First-principles data

Hf3Pb4Y4Zr in C2/m
functional: r²SCAN
mean distance from the Pb site to its 9 nearest neighbours: 3.151 Å